VOCl3 (space group Aem2, No. 39)
functional: HSE06+D3(BJ)
calculated band gap: 3.90 eV

potassium hexafluorobromate (space group R-3m, No. 166)
functional: HSE06
calculated band gap: 5.02 eV

ZnMgAsO4F (space group C2/c)
functional: B3LYP
calculated band gap: 5.01 eV

C10H10Br2CdN6O2 (space group P-1, No. 2)
functional: HSE06+D3(BJ)
calculated band gap: 3.31 eV

Cs2ZrI3Cl3 (space group Fmm2, No. 42)
functional: GW (G₀W₀@HSE06)
calculated band gap: 4.34 eV

HfCd (space group P4/nmm, No. 129)
functional: HSE06
calculated band gap: 0.00 eV

Pb3Sn2Se5 (space group I4/mmm), +1% biaxial strain in the (001) plane, other dimensions held
functional: vdW-DF
calculated band gap: 0.18 eV

GeS3 (space group P21/m)
functional: rev-vdW-DF2
calculated band gap: 0.20 eV
measured: GeS3 (amorphous): optical gap 2.73 eV